Calculated properties

Crystal; Symmetry; Case; Functional; Shortest As···As pair distance d_min [angstrom]
AsSn3Te7Zr; No. 8; near pair; PBEsol; 4.837